| compound | symmetry | system | functional | defect formation energy [eV] |
|---|---|---|---|---|
| C15 ScIr2 | Fd-3m | neutral Sc vacancy, 24-atom cell, Ir-rich | PBEsol | 2.0 |
| ScCu$_{2}$InO$_{4}$ | P$\bar{3}$m1, no. 164 | neutral antisite In on the Cu sublattice (InCu), relative to the pure elements, supercell of 32 atoms | LDA | 0.3 |